Relaxed structures from a DFT study of Ge on Si's site at the Si core of the basal 30° Shockley partial in SiC (P63mc)

They can include metastable forms and reference structures, such as a clean host or a free molecule. Learned potentials proposed many of the starting structures, and made any amorphous part.

The defect in the dipole's cell (C448GeSi447), relaxed in r2SCAN:
896
Lattice="19.1785 -20.1684 -0.681 18.2296 20.1684 0.7312 0 0 12.3107" pbc="T T T"
Si 11.869 0.265 0.047
Si 20.814 -2.2 0.132
C 15.395 -0.33 0.087
C 17.27 -17.957 0.192
Si 20.835 -17.333 0.196
C 20.887 -15.442 0.249
C 20.895 -5.354 0.241
Si 19.104 -4.729 0.228
C 19.049 -2.834 0.158
C 24.419 -2.803 0.178
Si 15.491 -2.219 0.193
Si 26.191 -2.142 0.186
C 15.553 -15.434 0.286
Si 19.114 -14.809 0.26
C 19.141 -12.913 0.291
C 24.502 -12.927 0.313
Si 15.585 -12.287 0.325
Si 20.925 -12.29 0.291
C 15.592 -10.403 0.325
C 20.932 -10.398 0.302
Si 17.369 -9.772 0.302
Si 22.713 -9.763 0.323
C 17.361 -7.879 0.284
C 22.705 -7.862 0.316
Si 15.582 -7.261 0.299
Si 20.917 -7.245 0.283
C 15.562 -5.375 0.271
Si 13.781 -4.756 0.312
Si 24.468 -4.699 0.274
C 13.741 -2.863 0.276
Si 10.25 -2.318 0.337
C 13.806 -12.902 0.365
C 10.257 -10.39 0.428
C 26.288 -10.404 0.383
Si 12.037 -9.773 0.376
C 12.033 -7.892 0.356
Si 10.253 -7.285 0.418
Si 26.282 -7.217 0.388
C 10.249 -5.413 0.422
C 26.275 -5.308 0.352
Si 28.071 -9.769 0.45
C 28.066 -7.856 0.476
Si 8.479 -4.785 0.496
Si 29.9 -4.711 0.533
C 8.487 -2.906 0.536
C 29.967 -2.824 0.55
C 31.677 -5.357 0.595
Si 8.667 0.248 0.592
C 3.221 -2.845 0.666
Si 4.999 -2.221 0.65
Si 31.761 -2.193 0.681
C 5.074 -0.327 0.749
C 31.88 -0.297 0.838
Si 3.325 0.312 0.777
Si 35.422 0.321 0.838
Si 30.148 0.362 0.911
C 3.425 2.203 0.874
Si 7.05 2.787 0.938
C 8.848 2.115 0.989
C 30.206 2.255 1.023
Si 33.74 2.846 0.962
C 7.09 4.685 0.996
Si 5.303 5.338 0.964
Si 7.112 7.86 1.04
Si 28.48 2.977 1.141
Si 10.698 5.296 1.122
Si 32.018 5.377 1.07
C 10.69 7.211 1.124
C 28.491 4.831 1.163
Si 26.71 5.423 1.241
C 26.708 7.299 1.232
Si 12.473 7.852 1.206
Si 28.488 7.906 1.173
C 12.465 9.753 1.216
Si 24.927 10.4 1.228
C 24.929 12.281 1.223
Si 12.475 12.919 1.248
C 24.997 2.253 1.316
C 12.498 4.683 1.258
C 23.182 4.753 1.323
Si 16.078 5.349 1.328
Si 21.404 5.373 1.343
C 16.053 7.245 1.284
C 21.384 7.265 1.31
Si 17.829 7.875 1.304
Si 23.154 7.897 1.285
C 17.819 9.765 1.293
C 23.15 9.777 1.266
Si 14.25 10.388 1.262
Si 19.597 10.399 1.293
C 14.255 12.288 1.282
C 19.604 12.292 1.3
Si 17.829 12.914 1.308
Si 23.159 12.909 1.27
C 17.854 14.804 1.34
C 23.174 14.792 1.301
Si 16.082 15.437 1.339
Si 21.411 15.431 1.337
Si 25.072 0.352 1.437
C 14.341 2.189 1.423
C 19.706 2.215 1.428
Si 12.524 2.786 1.354
Si 17.918 2.837 1.427
Si 23.223 2.865 1.372
C 17.866 4.726 1.359
C 16.134 17.333 1.4
Si 17.924 17.964 1.418
C 23.341 -0.298 1.526
Si 19.806 0.32 1.534
C 18.004 19.859 1.496
C 18.058 -0.322 1.575
Si 14.452 0.298 1.6
C 19.931 -17.959 1.72
Si 18.167 -17.329 1.74
C 16.392 -2.846 1.732
C 21.725 -2.823 1.694
Si 18.149 -2.21 1.686
Si 23.495 -2.183 1.687
C 12.663 -0.352 1.694
C 18.216 -15.439 1.794
Si 16.447 -14.805 1.824
Si 21.793 -14.815 1.797
C 21.819 -12.916 1.828
Si 18.252 -12.29 1.834
Si 23.606 -12.294 1.85
C 18.26 -10.402 1.839
Si 20.038 -9.768 1.838
C 14.694 -7.88 1.847
C 20.03 -7.872 1.824
Si 18.247 -7.253 1.816
C 18.224 -5.365 1.78
C 23.579 -5.336 1.818
Si 16.44 -4.739 1.792
Si 21.779 -4.719 1.774
C 27.135 -2.746 1.801
Si 12.828 -2.234 1.807
C 16.471 -12.912 1.855
Si 12.924 -12.274 1.914
C 12.928 -10.396 1.907
C 23.609 -10.397 1.868
Si 14.702 -9.771 1.867
Si 25.393 -9.761 1.913
C 25.386 -7.85 1.918
Si 12.913 -7.266 1.883
Si 23.596 -7.232 1.86
C 12.894 -5.379 1.867
Si 11.114 -4.758 1.944
Si 27.177 -4.666 1.899
Si 9.364 -9.774 1.975
C 9.362 -7.898 1.962
Si 7.589 -7.276 2.022
Si 28.965 -7.221 2.033
C 7.598 -5.4 2.045
C 28.975 -5.309 2.05
C 11.067 -2.832 1.951
Si 5.839 -4.75 2.105
Si 7.665 -2.259 2.117
Ge 29.039 -2.155 2.144
Si 32.582 -4.724 2.16
C 5.876 -2.856 2.164
C 32.631 -2.825 2.228
Si 2.349 -2.209 2.216
C 7.827 -0.367 2.195
Si 34.433 -2.201 2.267
C 2.42 -0.314 2.294
Si 0.668 0.319 2.317
Si 6.026 0.287 2.277
C 34.522 -0.306 2.367
Si 32.764 0.33 2.405
Si 27.629 0.567 2.352
C 6.126 2.175 2.445
Si 4.344 2.82 2.43
C 29.283 -0.224 2.466
C 32.846 2.221 2.497
C 4.394 4.713 2.487
Si 9.781 2.727 2.619
Si 31.094 2.866 2.568
C 9.791 4.645 2.625
C 31.126 4.754 2.615
Si 8.001 5.309 2.559
C 8.008 7.221 2.584
C 27.616 2.382 2.706
Si 29.37 5.421 2.695
C 29.377 7.298 2.704
Si 9.793 7.849 2.652
C 9.787 9.754 2.679
Si 11.569 10.392 2.745
Si 25.849 2.924 2.825
C 25.825 4.795 2.799
Si 13.396 5.329 2.799
Si 24.053 5.399 2.845
C 13.376 7.23 2.76
C 24.043 7.284 2.821
Si 15.155 7.865 2.811
Si 20.494 7.884 2.846
Si 25.817 7.905 2.778
C 15.145 9.757 2.807
C 20.486 9.77 2.83
C 25.815 9.778 2.759
Si 16.926 10.393 2.829
Si 22.263 10.403 2.81
C 11.569 12.3 2.772
C 16.933 12.29 2.843
C 22.268 12.291 2.811
Si 15.154 12.914 2.831
Si 20.496 12.915 2.839
C 11.607 2.135 2.896
C 22.356 2.23 2.93
C 15.191 4.713 2.867
C 20.527 4.736 2.894
Si 18.746 5.361 2.89
C 18.721 7.255 2.85
C 15.179 14.807 2.862
C 20.518 14.801 2.87
Si 18.75 15.435 2.888
C 18.796 17.329 2.946
C 26.054 -0.246 2.991
Si 22.445 0.335 3.046
C 17.038 2.206 2.975
Si 15.239 2.824 2.95
Si 20.576 2.847 2.953
C 15.403 -0.334 3.131
C 20.698 -0.312 3.093
Si 17.149 0.31 3.088
C 19.048 -2.834 3.239
Si 20.812 -2.199 3.213
C 17.271 -17.956 3.27
Si 20.837 -17.333 3.271
C 20.888 -15.443 3.326
Si 19.114 -14.809 3.337
C 15.562 -5.376 3.346
C 20.894 -5.354 3.32
Si 19.103 -4.729 3.308
C 13.742 -2.867 3.333
C 24.435 -2.788 3.264
Si 15.491 -2.223 3.258
Si 26.218 -2.119 3.281
Si 11.792 0.255 3.295
C 15.553 -15.433 3.363
C 13.807 -12.902 3.442
C 19.141 -12.914 3.368
C 24.499 -12.924 3.391
Si 15.586 -12.287 3.401
Si 20.925 -12.29 3.368
C 15.593 -10.403 3.4
C 20.931 -10.399 3.379
Si 17.369 -9.772 3.379
Si 22.713 -9.764 3.4
C 12.033 -7.892 3.434
C 17.362 -7.879 3.36
C 22.704 -7.863 3.394
Si 15.582 -7.261 3.376
Si 20.917 -7.245 3.361
C 26.278 -5.305 3.434
Si 13.783 -4.758 3.384
Si 24.475 -4.691 3.355
C 10.257 -10.388 3.506
C 26.288 -10.404 3.461
Si 12.037 -9.774 3.452
Si 28.071 -9.769 3.527
Si 10.253 -7.286 3.486
Si 26.283 -7.215 3.468
C 10.248 -5.416 3.492
C 28.066 -7.856 3.553
Si 8.476 -4.79 3.585
Si 29.899 -4.706 3.635
C 8.474 -2.917 3.646
Si 10.229 -2.316 3.598
C 31.676 -5.355 3.676
C 3.221 -2.844 3.737
C 29.968 -2.819 3.748
Si 5 -2.221 3.72
Si 31.762 -2.186 3.785
C 5.083 -0.327 3.792
Si 3.329 0.312 3.834
Si 8.594 0.262 3.841
C 31.866 -0.291 3.938
Si 35.425 0.321 3.917
C 3.428 2.202 3.948
Si 30.112 0.366 4.02
Si 7.036 2.803 4.023
Si 33.741 2.847 4.04
Si 5.3 5.343 4.042
C 8.812 2.138 4.085
C 30.208 2.251 4.115
C 7.082 4.695 4.075
Si 32.019 5.377 4.148
Si 7.111 7.86 4.117
C 10.218 -0.507 4.16
Si 28.475 2.932 4.231
C 28.486 4.807 4.246
Si 10.7 5.296 4.196
C 10.691 7.211 4.2
C 12.503 4.688 4.33
Si 26.712 5.417 4.319
C 26.709 7.297 4.31
Si 12.473 7.852 4.283
Si 28.487 7.908 4.251
C 12.465 9.752 4.293
C 23.15 9.777 4.344
Si 14.25 10.388 4.339
Si 24.927 10.401 4.305
C 24.93 12.282 4.3
Si 12.474 12.92 4.326
Si 23.159 12.909 4.346
C 24.997 2.263 4.39
Si 12.537 2.796 4.425
Si 23.223 2.866 4.447
C 17.864 4.725 4.437
C 23.182 4.754 4.4
Si 16.076 5.348 4.406
Si 21.404 5.373 4.42
C 16.052 7.244 4.362
C 21.384 7.265 4.387
Si 17.828 7.875 4.382
Si 23.154 7.898 4.362
C 17.819 9.764 4.37
Si 19.597 10.398 4.37
C 14.255 12.289 4.36
C 19.604 12.292 4.378
Si 17.829 12.914 4.386
C 17.854 14.804 4.418
C 23.175 14.792 4.374
Si 16.083 15.437 4.417
Si 21.411 15.431 4.412
Si 25.111 0.371 4.498
C 14.357 2.191 4.495
C 19.703 2.215 4.507
Si 17.915 2.835 4.505
C 16.135 17.333 4.478
Si 17.924 17.963 4.495
C 23.361 -0.288 4.587
Si 19.796 0.32 4.614
C 18.004 19.859 4.575
C 18.04 -0.32 4.655
Si 14.537 0.297 4.662
C 19.934 -17.96 4.798
Si 18.168 -17.33 4.817
C 16.382 -2.843 4.811
C 21.729 -2.82 4.771
Si 18.141 -2.209 4.764
Si 23.499 -2.174 4.763
C 12.847 -0.367 4.751
C 18.216 -15.44 4.871
Si 16.447 -14.805 4.902
Si 21.789 -14.811 4.875
C 16.471 -12.912 4.933
C 21.817 -12.914 4.906
Si 18.252 -12.29 4.912
Si 23.606 -12.295 4.928
C 18.259 -10.402 4.917
C 23.609 -10.397 4.946
Si 14.707 -9.776 4.944
Si 20.038 -9.768 4.915
C 14.705 -7.893 4.924
C 20.028 -7.872 4.902
Si 18.245 -7.253 4.894
Si 23.596 -7.232 4.936
C 12.927 -5.418 4.944
C 18.221 -5.364 4.858
C 23.58 -5.336 4.893
Si 16.435 -4.737 4.871
Si 21.781 -4.717 4.851
C 27.199 -2.732 4.892
Si 12.873 -2.261 4.881
Si 12.925 -12.273 4.992
C 12.929 -10.395 4.984
Si 25.393 -9.761 4.991
C 9.365 -7.89 5.041
C 25.387 -7.85 4.997
Si 12.93 -7.286 4.961
Si 11.154 -4.837 5.018
Si 27.188 -4.66 4.979
C 11.167 -3.008 5.02
Si 9.366 -9.77 5.053
Si 7.588 -7.277 5.101
Si 28.964 -7.229 5.112
C 7.59 -5.405 5.125
C 28.972 -5.327 5.132
Si 5.829 -4.756 5.184
Si 32.586 -4.725 5.238
C 5.844 -2.87 5.243
Si 7.602 -2.251 5.199
Si 29.027 -2.148 5.238
C 32.647 -2.829 5.31
Si 2.356 -2.209 5.293
Si 34.44 -2.201 5.347
C 7.615 -0.358 5.295
C 2.439 -0.313 5.37
C 34.531 -0.306 5.443
Si 0.676 0.317 5.394
Si 5.929 0.303 5.368
C 29.165 -0.261 5.522
Si 32.778 0.332 5.475
C 6.101 2.188 5.525
Si 4.334 2.831 5.51
C 32.85 2.222 5.576
Si 31.099 2.869 5.645
C 4.388 4.72 5.565
Si 8.003 5.31 5.636
Si 9.8 2.74 5.687
C 9.797 4.652 5.702
C 31.128 4.756 5.694
C 8.008 7.221 5.662
Si 9.793 7.848 5.73
C 27.591 2.373 5.779
Si 29.372 5.423 5.765
C 13.374 7.228 5.839
C 29.378 7.299 5.779
C 9.787 9.754 5.756
C 25.816 9.78 5.836
Si 11.57 10.391 5.823
C 11.57 12.298 5.85
C 10.244 -0.515 5.9
Si 25.837 2.929 5.9
C 15.19 4.712 5.948
C 25.822 4.799 5.878
Si 13.393 5.325 5.88
Si 24.051 5.401 5.923
C 18.722 7.255 5.928
C 24.042 7.285 5.899
Si 15.154 7.864 5.889
Si 20.494 7.884 5.924
Si 25.818 7.905 5.854
C 15.144 9.757 5.884
C 20.487 9.77 5.908
Si 16.926 10.393 5.907
Si 22.263 10.403 5.887
C 16.933 12.29 5.92
C 22.269 12.292 5.889
Si 15.154 12.913 5.908
Si 20.497 12.915 5.917
C 15.182 14.805 5.94
C 20.519 14.802 5.948
C 25.948 -0.285 6.046
C 11.638 2.154 5.956
C 22.359 2.23 6.008
Si 15.236 2.823 6.031
Si 20.578 2.847 6.03
C 20.528 4.736 5.971
Si 18.746 5.36 5.967
Si 18.752 15.436 5.966
C 18.8 17.331 6.024
Si 22.456 0.336 6.114
Si 27.591 0.555 6.143
C 17.035 2.206 6.057
C 15.395 -0.33 6.242
C 20.706 -0.311 6.166
Si 11.869 0.265 6.202
Si 17.145 0.311 6.186
C 17.271 -17.957 6.348
C 19.049 -2.834 6.314
C 24.43 -2.8 6.339
Si 15.49 -2.219 6.348
Si 20.814 -2.199 6.289
Si 26.208 -2.138 6.348
Si 20.835 -17.333 6.351
C 15.553 -15.434 6.442
C 20.887 -15.442 6.404
Si 19.114 -14.809 6.415
C 19.141 -12.913 6.446
Si 20.925 -12.29 6.446
C 17.361 -7.879 6.439
Si 20.917 -7.245 6.438
C 15.561 -5.375 6.427
C 20.895 -5.354 6.397
Si 19.103 -4.729 6.384
Si 24.472 -4.697 6.432
C 13.741 -2.862 6.431
C 13.806 -12.902 6.52
C 24.501 -12.927 6.469
Si 15.585 -12.287 6.481
C 15.592 -10.403 6.48
C 20.932 -10.399 6.457
C 26.287 -10.405 6.539
Si 12.037 -9.774 6.531
Si 17.369 -9.772 6.457
Si 22.713 -9.763 6.478
C 12.033 -7.892 6.512
C 22.705 -7.862 6.472
Si 15.582 -7.261 6.454
Si 26.284 -7.213 6.546
C 26.279 -5.301 6.512
Si 13.781 -4.756 6.467
Si 10.25 -2.318 6.492
C 10.257 -10.39 6.583
Si 28.07 -9.77 6.606
C 28.065 -7.859 6.632
Si 10.253 -7.285 6.573
C 10.249 -5.413 6.577
Si 8.479 -4.785 6.651
Si 29.895 -4.7 6.7
C 8.486 -2.906 6.691
Si 8.667 0.248 6.747
C 31.674 -5.351 6.752
C 3.221 -2.845 6.821
C 29.942 -2.803 6.768
Si 4.999 -2.221 6.806
Si 31.757 -2.192 6.849
C 5.074 -0.327 6.904
Si 3.326 0.312 6.933
C 31.882 -0.297 6.995
Si 35.424 0.321 6.995
C 3.425 2.203 7.029
Si 30.144 0.345 7.071
C 8.848 2.114 7.144
Si 7.05 2.787 7.093
Si 33.741 2.846 7.118
Si 5.303 5.338 7.119
C 30.204 2.244 7.183
C 7.09 4.685 7.151
Si 32.019 5.377 7.226
Si 7.112 7.859 7.195
Si 28.481 2.972 7.299
C 28.491 4.828 7.319
Si 10.698 5.296 7.277
C 10.69 7.211 7.279
Si 28.488 7.905 7.329
C 12.498 4.683 7.414
Si 26.71 5.421 7.397
C 16.053 7.245 7.439
C 26.709 7.298 7.388
Si 12.473 7.852 7.361
Si 23.154 7.897 7.44
C 12.465 9.752 7.371
C 17.819 9.765 7.448
C 23.15 9.776 7.422
Si 14.249 10.389 7.417
Si 19.597 10.399 7.448
Si 24.927 10.4 7.383
C 14.254 12.29 7.437
C 24.929 12.281 7.379
Si 12.473 12.922 7.403
Si 23.159 12.909 7.425
C 24.998 2.252 7.471
Si 12.524 2.786 7.509
Si 23.223 2.865 7.527
C 17.866 4.726 7.514
C 23.182 4.753 7.478
Si 16.078 5.349 7.483
Si 21.404 5.372 7.498
C 21.384 7.264 7.465
Si 17.829 7.876 7.46
C 19.604 12.292 7.455
Si 17.829 12.914 7.464
C 17.855 14.804 7.495
C 23.175 14.792 7.456
Si 16.084 15.438 7.495
Si 21.411 15.431 7.492
Si 25.073 0.352 7.592
C 14.341 2.189 7.578
C 19.706 2.216 7.583
Si 17.918 2.837 7.582
C 16.137 17.333 7.558
Si 17.926 17.964 7.574
C 18.058 -0.322 7.73
C 23.341 -0.298 7.681
Si 19.806 0.321 7.69
C 18.005 19.859 7.652
C 21.728 -2.823 7.849
Si 18.148 -2.21 7.841
Si 23.499 -2.182 7.843
C 12.663 -0.352 7.85
Si 14.452 0.298 7.756
C 19.932 -17.959 7.876
Si 18.168 -17.328 7.895
C 18.216 -15.439 7.949
C 18.224 -5.365 7.935
Si 16.44 -4.739 7.948
Si 21.78 -4.718 7.929
C 16.392 -2.846 7.887
Si 16.447 -14.805 7.98
Si 21.793 -14.815 7.952
C 16.472 -12.912 8.01
C 21.819 -12.916 7.983
Si 18.252 -12.29 7.99
Si 23.606 -12.295 8.005
C 18.26 -10.402 7.995
C 23.609 -10.397 8.023
Si 14.702 -9.771 8.022
Si 20.038 -9.768 7.993
C 14.694 -7.88 8.002
C 20.029 -7.872 7.979
Si 12.913 -7.266 8.039
Si 18.247 -7.253 7.971
Si 23.596 -7.231 8.015
C 12.894 -5.379 8.022
C 23.58 -5.336 7.973
C 27.206 -2.722 7.968
Si 12.828 -2.234 7.963
Si 12.924 -12.274 8.07
C 12.928 -10.396 8.062
Si 9.364 -9.774 8.13
Si 25.393 -9.761 8.068
C 9.362 -7.898 8.117
C 25.386 -7.849 8.074
Si 11.113 -4.758 8.099
Si 27.19 -4.656 8.057
C 11.067 -2.832 8.106
Si 7.589 -7.276 8.178
Si 28.965 -7.226 8.188
C 7.598 -5.4 8.201
C 28.975 -5.321 8.205
Si 5.839 -4.75 8.261
Si 32.583 -4.723 8.315
C 5.876 -2.856 8.319
Si 7.665 -2.259 8.273
Si 29.052 -2.159 8.3
C 32.636 -2.826 8.384
Si 2.35 -2.209 8.371
Si 34.435 -2.201 8.423
C 7.827 -0.367 8.351
C 2.421 -0.314 8.449
Si 6.026 0.287 8.432
C 34.523 -0.306 8.522
Si 0.669 0.319 8.472
Si 27.635 0.55 8.504
C 29.274 -0.292 8.614
Si 32.764 0.33 8.56
C 6.126 2.175 8.6
Si 4.344 2.819 8.585
C 4.395 4.713 8.643
C 32.846 2.22 8.653
Si 31.094 2.862 8.723
Si 8.001 5.309 8.714
C 8.008 7.221 8.739
Si 9.781 2.727 8.775
C 9.792 4.645 8.78
C 31.126 4.752 8.771
Si 9.793 7.848 8.807
C 9.787 9.753 8.834
C 27.62 2.369 8.862
Si 29.371 5.419 8.851
C 13.376 7.23 8.915
C 29.377 7.297 8.859
Si 25.818 7.904 8.933
C 25.815 9.778 8.914
Si 11.57 10.391 8.901
C 11.569 12.299 8.927
Si 25.852 2.918 8.981
C 15.191 4.713 9.023
C 20.527 4.736 9.049
C 25.828 4.791 8.954
Si 13.396 5.329 8.955
Si 18.746 5.36 9.045
Si 24.054 5.397 9.001
C 18.722 7.255 9.006
C 24.043 7.282 8.977
Si 15.155 7.865 8.966
Si 20.494 7.884 9.002
C 15.145 9.758 8.962
C 20.487 9.77 8.985
Si 16.926 10.394 8.984
Si 22.263 10.402 8.965
C 16.933 12.291 8.998
C 22.268 12.29 8.967
Si 15.154 12.914 8.986
Si 20.496 12.914 8.995
C 15.18 14.807 9.018
C 20.518 14.801 9.026
Si 18.751 15.435 9.044
C 26.053 -0.248 9.145
C 11.607 2.135 9.052
C 17.038 2.206 9.131
C 22.356 2.23 9.086
Si 15.239 2.824 9.105
Si 20.576 2.847 9.108
C 18.798 17.329 9.101
C 20.698 -0.312 9.247
Si 17.149 0.31 9.244
Si 22.444 0.335 9.201
C 15.403 -0.334 9.287
C 17.271 -17.956 9.425
Si 20.837 -17.333 9.427
C 19.048 -2.834 9.393
C 24.446 -2.788 9.415
Si 15.491 -2.223 9.413
Si 20.811 -2.2 9.367
Si 26.235 -2.119 9.432
C 15.554 -15.433 9.518
C 20.888 -15.443 9.482
Si 19.114 -14.809 9.493
C 19.141 -12.914 9.524
C 24.499 -12.924 9.546
Si 20.925 -12.29 9.524
C 20.931 -10.399 9.535
Si 17.369 -9.772 9.534
C 17.362 -7.879 9.515
C 22.704 -7.864 9.549
Si 15.582 -7.261 9.531
Si 20.917 -7.245 9.516
C 15.562 -5.376 9.501
C 20.894 -5.355 9.475
Si 13.782 -4.758 9.539
Si 19.103 -4.729 9.463
Si 24.477 -4.691 9.508
C 13.742 -2.867 9.488
Si 11.792 0.255 9.451
C 13.807 -12.901 9.597
Si 15.586 -12.287 9.556
C 15.593 -10.403 9.555
C 26.287 -10.405 9.616
Si 12.037 -9.774 9.607
Si 22.713 -9.765 9.556
C 12.033 -7.892 9.589
Si 10.253 -7.286 9.641
Si 26.284 -7.214 9.622
C 10.248 -5.416 9.647
C 26.281 -5.302 9.587
C 10.256 -10.388 9.661
Si 28.07 -9.771 9.682
C 28.066 -7.859 9.707
Si 8.476 -4.79 9.74
C 31.673 -5.352 9.83
Si 29.893 -4.702 9.779
C 8.474 -2.917 9.802
C 29.937 -2.805 9.842
Si 10.229 -2.316 9.753
C 3.221 -2.844 9.893
Si 5 -2.221 9.875
Si 31.751 -2.188 9.929
C 5.083 -0.327 9.947
Si 3.33 0.312 9.99
Si 8.594 0.262 9.996
C 31.861 -0.293 10.09
Si 35.425 0.321 10.072
C 3.428 2.202 10.103
Si 30.103 0.353 10.165
C 8.812 2.138 10.241
Si 7.036 2.802 10.178
Si 33.741 2.847 10.195
C 7.082 4.695 10.23
Si 5.3 5.342 10.198
C 10.218 -0.507 10.315
C 30.206 2.242 10.267
Si 32.02 5.377 10.302
Si 7.111 7.859 10.273
Si 28.475 2.928 10.386
C 28.487 4.803 10.401
Si 10.7 5.296 10.352
C 10.691 7.211 10.355
Si 12.473 7.851 10.438
Si 28.487 7.908 10.406
C 12.465 9.752 10.449
C 24.998 2.261 10.545
C 12.503 4.688 10.485
Si 26.712 5.415 10.475
C 16.052 7.244 10.517
C 21.384 7.265 10.543
C 26.71 7.295 10.465
Si 17.828 7.875 10.537
Si 23.154 7.897 10.517
C 17.819 9.764 10.525
C 23.15 9.777 10.499
Si 14.249 10.389 10.495
Si 19.597 10.398 10.526
Si 24.927 10.4 10.46
C 14.254 12.29 10.515
C 19.604 12.292 10.533
C 24.93 12.282 10.455
Si 12.473 12.922 10.481
Si 17.829 12.914 10.542
Si 23.159 12.909 10.501
C 23.175 14.792 10.529
C 14.357 2.191 10.65
Si 12.537 2.796 10.581
Si 23.224 2.866 10.602
C 17.864 4.725 10.592
C 23.182 4.754 10.555
Si 16.076 5.348 10.561
Si 21.405 5.373 10.575
C 17.855 14.804 10.573
Si 16.084 15.437 10.572
Si 21.411 15.431 10.568
C 16.138 17.333 10.632
C 23.361 -0.289 10.741
Si 25.111 0.369 10.652
C 19.703 2.215 10.662
Si 17.915 2.835 10.661
Si 17.926 17.963 10.65
C 18.005 19.859 10.73
C 18.04 -0.32 10.81
Si 14.537 0.297 10.818
Si 19.796 0.32 10.769
C 21.729 -2.821 10.923
Si 18.141 -2.209 10.919
Si 23.499 -2.175 10.913
C 12.847 -0.367 10.906
C 19.934 -17.96 10.953
Si 18.168 -17.33 10.973
C 18.216 -15.44 11.027
Si 21.789 -14.812 11.031
Si 18.245 -7.253 11.049
C 18.221 -5.364 11.013
C 23.58 -5.337 11.046
Si 16.435 -4.738 11.026
Si 21.781 -4.717 11.005
C 16.382 -2.843 10.966
C 27.196 -2.733 11.049
Si 12.873 -2.261 11.037
Si 16.447 -14.805 11.058
C 16.471 -12.911 11.088
C 21.817 -12.914 11.061
Si 12.925 -12.273 11.146
Si 18.252 -12.29 11.068
Si 23.606 -12.295 11.084
C 12.929 -10.395 11.139
C 18.259 -10.402 11.072
C 23.609 -10.398 11.101
Si 14.707 -9.776 11.1
Si 20.038 -9.768 11.071
Si 25.393 -9.762 11.145
C 14.705 -7.893 11.08
C 20.028 -7.872 11.057
C 25.386 -7.851 11.15
Si 12.93 -7.286 11.116
Si 23.596 -7.232 11.09
C 12.927 -5.418 11.1
Si 27.187 -4.662 11.134
Si 9.366 -9.77 11.209
C 9.365 -7.89 11.196
Si 11.154 -4.837 11.173
C 11.167 -3.008 11.176
Si 7.588 -7.277 11.257
Si 28.964 -7.23 11.264
C 7.59 -5.405 11.281
C 28.972 -5.329 11.28
Si 5.829 -4.756 11.339
Si 32.586 -4.726 11.391
C 5.844 -2.87 11.399
Si 7.602 -2.251 11.354
Si 2.356 -2.209 11.449
Si 29.025 -2.149 11.365
C 32.646 -2.829 11.455
Si 34.439 -2.202 11.497
C 7.615 -0.358 11.451
C 2.439 -0.313 11.525
Si 0.676 0.317 11.549
Si 5.929 0.303 11.524
C 34.529 -0.306 11.596
Si 32.776 0.331 11.627
C 29.162 -0.263 11.677
C 6.101 2.188 11.68
C 32.85 2.222 11.729
Si 4.334 2.832 11.665
C 4.388 4.72 11.721
Si 9.8 2.74 11.842
Si 31.099 2.87 11.794
C 31.129 4.757 11.846
Si 8.003 5.31 11.791
C 8.008 7.221 11.817
C 27.591 2.372 11.935
C 9.797 4.652 11.857
Si 29.373 5.424 11.919
C 29.378 7.299 11.933
Si 9.793 7.848 11.885
C 9.787 9.754 11.912
C 25.822 4.798 12.033
Si 13.393 5.325 12.036
C 13.374 7.228 11.994
Si 15.154 7.864 12.044
Si 25.818 7.905 12.009
C 15.144 9.757 12.039
C 25.816 9.78 11.991
Si 11.57 10.391 11.978
Si 22.263 10.403 12.043
C 11.57 12.298 12.005
C 22.269 12.292 12.044
C 10.245 -0.515 12.055
C 11.638 2.154 12.111
Si 25.837 2.928 12.056
C 15.19 4.712 12.104
C 20.528 4.735 12.126
Si 18.746 5.36 12.123
Si 24.051 5.401 12.078
C 18.722 7.255 12.083
C 24.042 7.285 12.054
Si 20.494 7.884 12.079
C 20.487 9.77 12.063
Si 16.926 10.393 12.062
C 16.933 12.29 12.075
Si 15.154 12.913 12.064
Si 20.497 12.915 12.072
C 15.182 14.805 12.095
C 20.519 14.802 12.103
Si 18.752 15.436 12.121
C 25.944 -0.286 12.2
C 17.035 2.206 12.213
C 22.36 2.229 12.163
Si 15.236 2.823 12.186
Si 20.578 2.847 12.185
C 18.8 17.331 12.179
C 20.706 -0.312 12.32
Si 17.145 0.311 12.342
Si 22.456 0.335 12.268
Si 27.587 0.551 12.301
